Computed values

## substitutional F at the O site in a-InGaZnO with In:Ga:Zn = 2:1:1, at an O site with original In–O bond lengths of 2.10, 2.17, 2.19 and 2.38 Å
hybrid DFT (HSE06) results
remark: a learned potential made the glass; not checked against measurements; one site in one model
Fermi level, counted upwards from the conduction band minimum, at which the ion takes two electrons and parts into a neutral O vacancy and a distant ion (charge +1): 0.57 eV

## Cl on O's site in amorphous In-Ga oxide (In:Ga = 1:2), at an O site originally bonded to Ga at 1.84 Å, Ga at 1.88 Å, In at 2.17 Å
HSE06 (relaxed in HSE06) results
remark: a learned potential made the glass; not checked against measurements; one site in one model; may include the glass's own relaxation
Fermi level, counted upwards from the conduction band minimum, at which the ion takes two electrons and parts into a neutral O vacancy and a distant ion (charge +1): 0.57 eV

## single F-for-O substitution in a low-density model of amorphous InGaZnO$_4$ at 5.53 g/cm³, at an O site with original In–O bond lengths of 2.13, 2.16, 2.22 and 2.34 Å
hybrid DFT (HSE06) results
remark: a learned potential made the glass; not checked against measurements; one site in one model
Fermi level, counted upwards from the conduction band minimum, at which the ion takes two electrons and parts into a neutral O vacancy and a distant ion (charge +1): 0.20 eV